Calculated properties

TaMo3N4 [P2/m] by rSCAN => D(E) averaged from about 0.2 eV below to about 0.2 eV above E_F 0.463 states/eV per atom
AuAlCl4 [No. 12] by PBE+D3(BJ) => ⟨d⟩ from the Al site to its 6 NNs 2.351 Å
WCrSe4 [No. 187], +4.5% shear strain between [1-100] and [0001] by GW (G0W0 from PBE) => computed electronic band gap 0.93 eV
InAl3O6 [R-3] by r²SCAN+rVV10 (remark: doubtful: it includes the strain energy of another functional's geometry) => heat of formation -2.98 eV atom⁻¹